Calculated properties

1. O$_2$Si (Pn$\bar{3}$m): r2SCAN strain ε of the best symmetry-retaining coincidence lattice with 4H-SiC(0001) 0.1 %, smallest commensurate supercell area on 4H-SiC(0001) with strain ≤ 2% 25 Å², misfit strain for the best simple symmetry-preserving match to 4H-SiC(0001) 0.1 %, lattice mismatch strain on 4H-SiC(0001) (best simple match) 0.1 %
2. YRh6Ge4 (P-6m2): r2SCAN strain ε of the best symmetry-retaining coincidence lattice with 4H-SiC(0001) 13.9 %, smallest commensurate supercell area on 4H-SiC(0001) with strain ≤ 2% 66 Å², misfit strain for the best simple symmetry-preserving match to 4H-SiC(0001) 13.9 %, lattice mismatch strain on 4H-SiC(0001) (best simple match) 13.9 %
3. C$_2$GeTa$_2$Ti (P6$_3$/mmc): r2SCAN strain ε of the best symmetry-retaining coincidence lattice with 4H-SiC(0001) 2.6 %, smallest commensurate supercell area on 4H-SiC(0001) with strain ≤ 2% 107 Å², misfit strain for the best simple symmetry-preserving match to 4H-SiC(0001) 2.6 %, lattice mismatch strain on 4H-SiC(0001) (best simple match) 2.6 %